Calculated properties

1. Nb₆C₅(111̄) (C2/m)/AlInAs₂(100) (P4̄m2) [zincblende (110)]: r²SCAN+rVV10 minimum atom–atom distance between film and substrate 2.49 Å, potential step due to the interface dipole -0.80 eV
2. Pm-3m ScAl3(110) on I-4 ZnAl2Te4(100): r²SCAN+rVV10 minimum atom–atom distance between film and substrate 2.55 Å, potential step due to the interface dipole -1.56 eV
3. MoO₂(101) (P4₂/mnm)/PbZrO₃(011) (Pbam): r²SCAN+rVV10 minimum atom–atom distance between film and substrate 1.86 Å, potential step due to the interface dipole 0.24 eV
4. Ca(100) (Fm3̄m)/Bi₂TeO₆(010) (Cmce): r²SCAN+rVV10 minimum atom–atom distance between film and substrate 2.13 Å, potential step due to the interface dipole -3.58 eV